DFT results

- perovskite CaTiO3 with 1 La for Ca and 1 Sc for Ti in 8 formula units, one quasi-random cell, stress-free: r2SCAN+rVV10 (remark: not checked against measurements; the perovskite cell's tilts and polarity may come from its cation order) energy of formation from the perovskites, 0.875 CaTiO3 + 0.125 LaScO3 30.5 meV per formula unit